Calculations on the reaction Ni(acac)2(g) + 2 SiH4(g) → NiSi2(s) + 2 CH2CCHCCH(g) + 3 H2(g) + 4 H2O(g) (acac: acetylacetonate) with CCSD(T) with measured sublimation enthalpies and rev-vdW-DF2's formation energy of the solid yield a ΔH_298K for the reaction of 5.17 eV.
With TASK, we obtain for a Ga vacancy near the interface of HfO2 on GaN(0001) (1.6 Å into the GaN from interface 2, the N face, (000-1), of GaN against HfO2, at a site bonded to 4 N) (remark: one site in one model; shallow levels aren't counted; the defect moves or rebonds away from this site; includes a wider rearrangement of the stack) a stable charge state q at E_F = E_V (GaN) of 4 e and a stable charge state at the CBM of GaN of -3 e.
With HSE06 on r²SCAN geometries, we obtain for an O atom (bonded to 3 In and 1 Zn; 2.93 Å from the defect) at an O vacancy (charge +2; the missing O was bonded to 3 In; nearest metals In at 2.1 Å, In at 2.3 Å, In at 2.4 Å, In at 3.0 Å and In at 3.2 Å) in amorphous oxide with a metal composition of In:Ga:Zn = 5:1:6 (remark: such values missed their lab check; a learned potential made the glass) a C_Q(¹⁷O) of -2.15 MHz.
Calculations on the removal of one surface atom as NH3(g) on reconstructed clean β-Si3N4(0001) surface after adsorption of 5.3 H/nm² (1.50 nm² cell) with r²SCAN+rVV10 (remark: not checked against measurements; a rebuilt layer, which a real surface needn't reach; an upper bound) yield a removal energy at the easiest site found, with any ligands taken from the surface of 4.61 eV.
With RPBE//rev-vdW-DF2, we obtain for Cl elimination from cyclo[C(CH3)(SiCl3)CHCHCHCH]* to cyclo[C(CH3)(SiCl2)CHCHCHCH]* + Cl* on HfSi(210) with Si termination (axes b < c < a) (remark: not checked against measurements) a surface reaction energy ΔE, each adsorbate in its own cell of -1.54 eV.
With RPBE on r²SCAN geometries, we obtain for vacancy-mediated migration of Cr in cubic Sc-Al compound ScAl in Pm-3m (on Al's site, paired with a vacancy of Al) (remark: the same calculation in r2SCAN missed its lab check; the whole cell distorts, so it may depend on the cell's size; an upper bound) an extrinsic diffusion activation energy (fixed vacancy concentration) of 2.51 eV.
Calculations on a vacuum-separated ZrO2 (001) slab containing 6 cation planes and constructed from the non-centrosymmetric orthorhombic structure (space group Pca2_1) (polar axis c, 1×2 cell, with 2 × (OH⁻ added on the positive face and H⁺ added on the negative face), doped with 2 Nd for Zr and 1 O vacancy per 53 Å² cell, dopants in the outermost cation layer at the polarization's negative face) with r²SCAN on r²SCAN+rVV10 geometries (remark: not checked against measurements; sensitive to the arrangement of H) yield a dopant-induced shift in the vacuum-level step ΔE_vac (P+ surface minus P− surface) of -0.17 eV.
Calculations on wurtzite GaN with Be on 12.5% of the cation sites and Si on 12.5% of the cation sites (stress-free, one quasi-random Ga36Be6Si6N48 cell, uniform polarization reversal through the layered hexagonal structure) with PBEsol (remark: not checked against measurements) yield a transition-state energy for polarization switching, relative to the initial polar state of 440.7 meV per formula unit, an end-point energy difference of the switching path (final minus initial) at fixed dopant arrangement of 1.6 meV per formula unit and a ½ΔP on switching, c-axis component of 139.7 μC cm⁻².
With r²SCAN+rVV10, we obtain for a top Ga atom (originally bonded to 5 F) carrying 2 C2H5 (the surface has 2 F fewer) on amorphous GaF3 (1.39 nm² cell) (remark: a state may be metastable; one site of one small amorphous model) a Bader partial charge on the gallium atom of 1.49 e, a total net charge on the ligands (Bader) of -0.62 e, an outward relaxation of the Ga atom of 1.40 Å, a shortest surface bond of the Ga atom of 1.99 Å and a number of bonds still linking the Ga atom to the surface of 2.
With RPBE//rev-vdW-DF2, we obtain for the reaction Ir(MeCp)(cod)* → Ir(MeCp)* + cod* on Ir(111) precovered with 5.6 CO per nm² (1.61 nm² cell, cod: 1,5-cyclooctadiene) (remark: a lower path, on which other bonds change too, may exist; DFT didn't follow the whole path) an E_TS relative to the gas-phase reactant of 3.46 eV.
Calculations on the reaction Ru(cod)(CO)3* + O* → Ru(cyclo[CCH2CH2CHCHCH2CH2CH])(CO)3* + OH* on Ru(0001) (cod: 1,5-cyclooctadiene) with harmonic transition-state theory on RPBE//rev-vdW-DF2 (remark: a ligand is bound by another atom than usual; an adsorbate's ring lies on the surface, and has nearly left its metal; only an estimate, as no saddle converged) yield a log10 of the backward rate constant in site⁻¹ s⁻¹ at 300 °C and unit coverages of 0.9.
With LAK on r²SCAN geometries, we obtain for a Zn atom (bonded to 3 O; 3.72 Å from the defect) at an O vacancy (charge 0; the missing O was bonded to 4 Zn; nearest metals Zn at 1.6 Å, Zn at 1.7 Å, Zn at 1.8 Å, Zn at 2.0 Å and Zn at 3.4 Å) in amorphous In-Zn oxide (In:Zn = 1:5) (remark: such values missed their lab check; a learned potential made the glass) a ⁶⁷Zn quadrupole coupling constant (C_Q) of 52.1 MHz.
With PBEsol ΔSCF on r²SCAN+rVV10 geometries, we obtain for an N atom (in H5N2Si; bonded to H, N and Si) of the adsorbed product of the step O-SiH3* + N2H4 → O-SiH2(NHNH2)* + H2 (earlier: SiH3(NiPr2) binds at O-H and loses NiPr2 as HNiPr2) on α-cristobalite SiO2(101) surface with 4.9 single silanol groups per nm² (coverage 0.61 per nm²) (remark: its lab check passed, but had no case like this; the product may have lower forms) a N 1s BE (vs. E_vac of the adsorbate-free surface, one-point calibration to experiment) of 405.39 eV.
Calculations on Nb on Al's site in alpha-Al2O3 in R-3c (charge -1, spin 3/2, about C3 symmetry, nucleus: Al with 6 O at 1.81 to 1.98 Å, 3.55 Å from the atom with the most spin, mean of 3 alike) with HSE06 yield a ²⁷Al nuclear quadrupole coupling constant (NQCC) of -4.51 MHz, a nuclear quadrupole coupling asymmetry η of 0.55, a site spin magnetisation (Voronoi-cell integration) of 0.004 electrons, a s-orbital spin population in the atom's PAW sphere of 0.002 electrons, a p-orbital spin population in the atom's PAW sphere of 0.002 electrons and a d-projected spin magnetization within the atom's PAW sphere of 0.001 electrons.
With LC-ωPBE-D3(BJ)/SMD//B3LYP-D4, we obtain for the aqueous cleavage of the Si-N bond of Si(NH2)(OH)2-N(SiH3)2 (a cluster model of silicon nitride) by H2F3⁻ (3 further explicit waters, etchant at 1 mol/L, associative path) (remark: this method missed its lab check) a relative free energy ΔG of the adduct INT3 at 25 °C with the separated reactants as reference of -29.4 kJ mol⁻¹ and a free energy of the product complex with respect to the isolated reactants at 25 °C of -61.7 kJ mol⁻¹.
With DD-RSH-CAM, we obtain for Sb-site Pd in stibnite Sb2S3 (on the 4c site with 5 S neighbours at a mean 2.70 Å) a nearest-neighbour distance d_NN of Pd (neighbour: S), charge +1 of 2.26 Å, an off-centre displacement of the Pd atom at charge +1 of 0.36 Å, a nearest-neighbour distance d_NN of Pd (neighbour: S), charge 0 of 2.39 Å, an off-centre displacement of the Pd atom at charge 0 of 0.35 Å, a nearest-neighbour distance d_NN of Pd (neighbour: S), charge -1 of 2.38 Å and an off-centre displacement of the Pd atom at charge -1 of 0.19 Å.